Simulation summary

splitting of SiF2CH3* into CH3* and SiF2* on the NbSi2(10-12) surface with silicon as the outermost layer | rev-vdW-DF2 (remark: this method missed its lab check) | activation barrier relative to the adsorbed reactant 0.85 eV
a C vacancy with N in place of Si beside it near the interface of SiO2 on the polar faces of 4H-SiC, 3.8 Å into the 4H-SiC from interface 1, the Si face, (0001), of 4H-SiC against SiO2 | HSE06 (remark: one site in one model; the defect moves or rebonds away from this site) | total spin magnetization in charge state -1 2 μB | peak single-atom spin from Hirshfeld population analysis, on C, in the -1 charge state 0.47 μB